First-principles data

ZrAuGa, film, in (110) orientation,, about 13 Å thick, with Al for the outermost Ga
functional: DFT (LDA)
work function: 3.75 eV

Zr<sub>2</sub>Rh<sub>2</sub>Ag (space group P4/mbm), (100) face, 7.5 Å film
functional: SCAN+rVV10
work function: 3.75 eV

In<sub>3</sub>BiSe (space group P2<sub>1</sub>/m), (100) face, 19.5 Å film
functional: DFT-HSE06
work function: 4.49 eV

MoVSeTe<sub>3</sub> (space group C2/m), 2D form, 3 layers
functional: rVV10
remark: doubtful
work function: 5.33 eV

BaRhCu<sub>2</sub>, film, in (11-20) orientation,, about 8 Å thick (on the ordered crystal's own axes), with Ni for the outermost Cu
functional: DFT-HSE06
remark: doubtful: the run may have ended in a false, metastable or unconverged electronic or spin state
work function: 3.00 eV

TiNiAl<sub>2</sub>, film, in (001) orientation,, about 12 Å thick (on the ordered crystal's own axes), with Ag for the outermost Al
functional: DFT-PBEsol
work function: 4.28 eV

SrZnGa<sub>2</sub> (space group Cmcm), (001) face, 10.1 Å film
functional: DFT-HSE06
work function: 4.01 eV

Ni<sub>2</sub>Se<sub>3</sub> (space group R-3c), (0001) face, 5.2 Å film
functional: DFT-r2SCAN
work function: 5.58 eV

Pt<sub>2</sub>AuZn<sub>7</sub> (space group P3m1), (11-20) face, 8.5 Å film
functional: vdW-DF3-opt1
work function: 4.80 eV

CaAg<sub>2</sub>Ga (space group R-3m), (10-10) face, 6.5 Å film
functional: DFT-PBEsol
work function: 3.39 eV

Ag<sub>3</sub>Cu (space group R-3m), (10-10) face, 8.1 Å film
functional: DFT-HSE06
work function: 4.12 eV

Fe<sub>2</sub>Ir<sub>3</sub>Zn (space group P4/mmm), (110) face, 3.8 Å film
functional: DFT-HSE06
remark: doubtful
work function: 4.93 eV

InSn<sub>3</sub> (space group P-6m2), (11-20) face, 4.9 Å film
functional: DFT-PBEsol
work function: 4.18 eV

TaMoSi<sub>2</sub>C<sub>4</sub> (space group P3m1), (11-20) face, 7.8 Å film
functional: DFT-r2SCAN
work function: 4.49 eV

Sr4SnP (space group P4/mmm), (101) surface, 8.7 Å film
functional: r2SCAN+D3(BJ)-ATM+SOC
work function: 1.87 eV

TiPt2Al, (110) film, about 8 Å thick, with Sn for the outermost Al
functional: DFT-HSE06
work function: 4.39 eV

Y<sub>5</sub>ZrN<sub>6</sub> (space group C2/m), (010) face, 15.3 Å film
functional: TASK
remark: doubtful
work function: 2.20 eV

Pd8InGa2 (space group Immm), (001) surface, 18.2 Å film
functional: DFT-HSE06
work function: 4.80 eV

YNi4GaAl2 (space group R-3m), (10-10) surface, 5.8 Å film
functional: HSEsol
work function: 4.00 eV

Ni<sub>3</sub>Sn<sub>2</sub>Sb<sub>2</sub> (space group Cm), (010) face, 10.1 Å film
functional: DFT-HSE06
work function: 4.64 eV

CaLa<sub>5</sub>Au<sub>6</sub> (space group Immm), (001) face, 15.7 Å film
functional: DFT-HSE06
work function: 2.74 eV

HgBi<sub>2</sub> (space group P-3m1), (10-10) face, 11.7 Å film
functional: rVV10
work function: 4.35 eV

VFe<sub>2</sub>Pt<sub>2</sub>, film, in (001) orientation,, about 8 Å thick ({110} on the underlying tetragonal axes), with Ir for the outermost Pt
functional: mBEEF
remark: doubtful
work function: 4.71 eV

MgPtIn (space group I4mm), (100) surface, 5.2 Å film
functional: BEEF-vdW
work function: 4.27 eV

Hf<sub>5</sub>MoN<sub>6</sub> (space group P-62m), (10-10) face, 4.6 Å film
functional: DFT-HSE06
work function: 3.74 eV

ScFeSi (space group P4/nmm), (100) face, 11.7 Å film
functional: rMS-RPBEl
work function: 3.81 eV

V<sub>4</sub>CrMn (space group P4/mmm), (110) face, 4.1 Å film
functional: DFT-HSE06
work function: 4.60 eV

Ta<sub>5</sub>Ru (space group C2/m), (100) face, 14.5 Å film
functional: DFT-PBEsol
work function: 4.13 eV

SrIrCuO<sub>5</sub> (space group C2/c), (110) face, 10.1 Å film
functional: DFT-r2SCAN
work function: 4.76 eV

IrRhZn<sub>4</sub>Si<sub>2</sub> (space group P-6m2), (11-20) face, 10.1 Å film
functional: DFT (LDA)
remark: doubtful: the cell's symmetry or starting geometry may have kept it from a lower structure
work function: 4.79 eV

FeZn<sub>2</sub> (space group Cmcm), (001) face, 4.2 Å film
functional: DFT-HSE06
work function: 4.37 eV

GaAlAsSb (space group Cm), (010) face, 5.3 Å film
functional: DFT-PBEsol
work function: 4.33 eV